At the DFT-PBE level, tetragonal gold monobromide (AuBr) (I4_1/amd, tetragonal) (pressurized to 4 GPa) shows a theoretical smallest direct gap of 1.345 eV. According to rSCAN, Tl3ClBr2 (P-6m2) (+2.4% biaxial strain in the (0001) plane, other dimensions held) has a theoretical smallest direct gap of 2.492 eV. At the SCAN level, tetragonal K2 O6 Sb1 Ta1 (P4/mmm, tetragonal) (pressurized to 4 GPa) shows a theoretical smallest direct gap of 2.120 eV. According to GLLB-SC, orthorhombic Al2 N3 Y1 (Cmc2_1, orthorhombic) (uniaxial strain ∥ [010]: -2%) has a theoretical smallest direct gap of 4.711 eV.